Computed values

Formula  Symmetry  Case  Method  Result
TlGaSeTe  P63mc  -  r2SCAN+D3(BJ)  ρ 6.566 g/cm³; mean distance to the closest neighbouring atom 2.641 Å; a-axis lattice constant 4.059 Å; unit-cell parameter c 17.04 Å; average distance from the Tl site to its 4 nearest neighbors 2.786 Å
molybdenum tin sulfide MoSnS4  P-3m1  -  rev-vdW-DF2  ρ 4.708 g/cm³; mean distance to the closest neighbouring atom 2.503 Å; a-axis lattice constant 3.475 Å; unit-cell parameter c 11.56 Å; average distance from the Mo site to its 6 nearest neighbors 2.467 Å
chromium niobium tungsten nitride Cr3Nb2WN6  Cmmm  -  PBEsol  ρ 8.832 g/cm³; mean distance to the closest neighbouring atom 2.102 Å; a-axis lattice constant 4.263 Å; unit-cell parameter b 12.79 Å; unit-cell parameter c 4.205 Å; average distance from the Cr site to its 6 nearest neighbors 2.122 Å
La2Au4AgAl  R-3m  -  PBE  ρ 10.98 g/cm³; mean distance to the closest neighbouring atom 2.853 Å; a-axis lattice constant 5.159 Å; unit-cell parameter c 23.64 Å; average distance from the Al site to its 2 nearest neighbors 2.632 Å
Sc2Nb2AuAg  P-1  P-1 order  PBE  ρ 8.210 g/cm³; mean distance to the closest neighbouring atom 2.821 Å; a-axis lattice constant 6.299 Å; unit-cell parameter b 6.392 Å; unit-cell parameter c 6.967 Å
ZrSi3C2Ge2  P3m1  -  rev-vdW-DF2  ρ 4.600 g/cm³; mean distance to the closest neighbouring atom 2.088 Å; a-axis lattice constant 3.167 Å; unit-cell parameter c 14.33 Å; Zr-site bond distance averaged over the first neighbor shell 2.403 Å
ordered Cd0.75Zn0.25S  P3m1  -  PBEsol  ρ 4.744 g/cm³; mean distance to the closest neighbouring atom 2.443 Å; a-axis lattice constant 4.023 Å; unit-cell parameter c 13.26 Å; average distance from the S site to its 4 nearest neighbors 2.473 Å
cerium nickel zirconium oxide Ce2NiZrO6  Fm-3m  -  PBE  ρ 6.800 g/cm³; a-axis lattice constant 8.010 Å